Computed values

Formula  Case  Method  Remark  Result
thermal ALD of RhAl on Al/Rh-terminated RhAl(110) from Rh(C2H4)2Cp, then Al(CH3CH(CH2)CH3)3  doses: 10 Pa for 2 s then 100 Pa for 10 s, with 5 s purges  a mean-field microkinetic model on RPBE//rev-vdW-DF2 (worse than guessing on published processes)  this model missed its lab check; the model has no sink for the precursor's carbon, so any that stays limits growth; no growth of RhAl; that may be false, as this functional puts deposition too far uphill  net areal density of Al atoms added per cycle at 100 °C 0.00 atoms/nm²; net areal density of Rh atoms added per cycle at 100 °C 0.00 atoms/nm²; net areal density of Al atoms added per cycle at 200 °C 0.00 atoms/nm²; net areal density of Rh atoms added per cycle at 200 °C 0.00 atoms/nm²; net areal density of Al atoms added per cycle at 300 °C 0.00 atoms/nm²; net areal density of Rh atoms added per cycle at 300 °C 0.00 atoms/nm²
thermal ALD of TiAl on Al-terminated γ-TiAl(110) from Ti(C6H6)2, then AlCl3, then H2  doses: 10 Pa for 2 s then 100 Pa for 10 s then 100 Pa for 10 s, with 5 s purges  a mean-field microkinetic model on r2SCAN+rVV10//rev-vdW-DF2 (worse than guessing on published processes)  this model missed its lab check; the model has no sink for the precursor's carbon, so any that stays limits growth; saturation is unsure, as dense layers rebuild the surface; the slab's lower magnetic state isn't used; no growth of TiAl, with solid TiC favoured; that may be false, as this functional puts deposition too far uphill; not yet steady  net areal density of Al atoms added per cycle at 300 °C -0.042 atoms/nm²; net areal density of Ti atoms added per cycle at 300 °C -0.043 atoms/nm²